Calculated properties

Experimentally, Hf0.5Ti0.5O2 (orthorhombic, Pbcn) has an optical gap of 3.42 eV (film, annealed, indirect allowed transition, XPS Hf:Ti 0.38:0.62, optical absorption). HSEsol predicts that the (010) face of ordered Hf0.5Ti0.5O2 (P2_1/m, no. 11) (3.8 Å thick film) has a calculated band-gap energy of 5.77 eV. PBE gives the (11-20) face of cobalt monotelluride (P6_3/mmc, no. 194) (3.9 Å thick film) a calculated band-gap energy of 0.00 eV. MS2 gives Hf3 O8 Sn1 (P3m1, no. 156) a calculated band-gap energy of 4.16 eV. PBEsol gives the (100) face of In3 P2 Sb1 (I-4m2, no. 119) (6.5 Å thick film) (remark: doubtful: the gap is so narrow that the bands may be crossed or inverted) a calculated band-gap energy of 0.07 eV.